RPBE ΔSCF on r2SCAN+rVV10 geometries gives a Cl atom (in Cl3Ta; bonded to Ta, and to Co and Si of the surface) of reacted TaCl5 (split into Cl3Ta (on Co and Si), Cl (on Si) and Cl (on Co and Si)) on clean CoSi₂(111) with the surface stacking sequence Si/Co/Si (coverage 0.91 per nm²) (remark: its lab check passed, but had no case like this; other products may be lower) a core-level Cl 2p3/2 binding energy (from the Fermi level, calibrated to one measured line) of 199.39 eV.

r2SCAN+rVV10 predicts that a short-circuited Pt(111)/wurtzite Zn₀.₆₇Mg₀.₃₃O(0001)/Pt(111) capacitor (8 cation planes thick, ordered alloy with zigzag chains of the rarer cation, fcc Pt strained to fit the film, abrupt single-domain model) (remark: not checked against measurements) has an out-of-plane zero-field polarization of the structure in the film's middle (counted from the layered hexagonal structure) of 84.2 μC/cm², an electric displacement field in the film's middle of 85.4 μC/cm², an out-of-plane strain in the film's middle (relative to the bulk at the same in-plane lattice) of 0.2 % and a mean out-of-plane polar cation-anion offset in the bulk of 0.61 Å.

RPBE gives the Σ51 (551)[1-10] symmetric tilt grain boundary in fluorite NiSi2 (remark: not checked against measurements) a grain boundary energy of 0.630 J/m².

r2SCAN-D4/SMD//B3LYP-D4 predicts that the aqueous cleavage of the Si-F bond of Si(OSiH3)3-F (a cluster model of fluorinated SiO2) by water (helped by H3PO4) (3 further explicit waters, etchant at 1 mol/L, associative path) (remark: this method missed its lab check; a structure keeps a stray imaginary mode) has a Gibbs energy of the second intermediate relative to the separated reactants (adduct, 25 °C) of 54.7 kJ/mol.

RPBE + defect scattering theory gives an Al self-interstitial in Cu₂Al₃ [P3̄m1] (remark: not checked against measurements) a residual resistivity in the dilute limit (averaged over directions) of 7.33 μΩ cm per at.%.

HSE06 on r2SCAN geometries predicts that an In atom (neighbours O at 2.06, 2.09, 2.09, 2.14 and 2.29 Å; nearest metal Ga at 2.94 Å; 2.35 Å from the defect) at an O vacancy (charge +2; the missing O was bonded to 3 In; nearest metals In at 2.3 Å, In at 2.5 Å, In at 2.7 Å, Ga at 3.2 Å and Ga at 3.6 Å) in a-InGaZnO₄ at a low density of 4.75 g/cm³ (remark: such values missed their lab check, which had only other elements; a learned potential made the glass) has a quadrupole coupling C_Q of ¹¹⁵In of 186 MHz and a field-gradient asymmetry η of 0.82.

ωB97M-V/SMD//B3LYP-D4 predicts that the aqueous cleavage of the Sb-O bond of Sb(OH)2-OSb(OH)2 (a cluster model of the native oxide of a III-V compound of Sb) by HCl (3 further explicit waters, etchant at 1 mol/L, its parts already together, associative path) (remark: this method missed its lab check; no saddle was found, so a constrained structure stands in for it) has an electronic energy of the third transition state relative to the separated reactants (Sb-O breaks) of -54.5 kJ/mol.

rev-vdW-DF2//r2SCAN+rVV10 gives the reaction Ru(tmm)(CO)3 → C7H5O3Ru* + H* (by C-H scission; Ru(tmm)(CO)3 = tricarbonyl(trimethylenemethane)ruthenium) at a full inhibitor layer of butanal (bound by butanal → C4H7O* + ½ H2; 4.0 per nm²), less one molecule per cell, on clean (110) facet of W (1.48 nm² cell) (remark: not checked against measurements; the inhibitors move aside, over an unknown barrier; the top may be a constrained point on the way into the layer) a transition-state energy (relative to the separated reactants) of 0.61 eV and a shift of the transition-state energy by the inhibitor (inhibited less uninhibited surface, each at its best site) of 5.61 eV.

rev-vdW-DF2//r2SCAN+rVV10 predicts that the etch step *Hf + *OH + HF(g) → *Hf-F + H2O(g) (HF turning OH into H2O) on hydroxylated monoclinic HfO₂ (1̄11) surface with 2.3 terminal OH/nm² and 2.3 bridging OH/nm² (1.31 nm² cell) (remark: not checked against measurements; a barrierless path may exist; a higher saddle may lie on the way; a lower path may exist; the saddle covers only a later part of the step; the saddle covers only part of the step) has a reverse barrier (from the adsorbed products) of 0.06 eV.

r2SCAN+rVV10 predicts that the reaction Hf(NMe2)4 → C8H23HfN4* + H* (by C-H scission; Hf(NMe2)4 = tetrakis(dimethylamido)hafnium) at a full inhibitor layer of ethanol (bound by EtOH → C2H5O* + ½ H2; 5.7 per nm²) on bare Ru(0001) (1.57 nm² cell) (remark: the inhibitors move aside, over an unknown barrier) has a reacting C-H distance at the transition state of 1.66 Å, a reacting H-Ru distance at the transition state of 1.77 Å and a reacting C-Ru distance at the transition state of 2.44 Å.

PBEsol on HSE06 geometries predicts that the mean line of the regular Si atoms inside the amorphous SiO2 on the channel's lower face in a stack of Hf0.5Zr0.5O2/SiO2 on Si(001) (remark: one small model of the interface; the frozen core made Si's shifts 12% too large in test molecules) has a standard deviation over atoms of the initial-state Si 2p shift of 0.53 eV.

TASK predicts that a Ge dangling bond with three Ge back-bonds in the near-interface region of Ge(001) covered by GeO₂, model 2 (0.0 Å into the Ge from interface 2) (remark: one site in one model; the same calculation in HSE06 failed its lab check on Si and SiC) has an effective correlation energy U (charge 0) of 0.56 eV.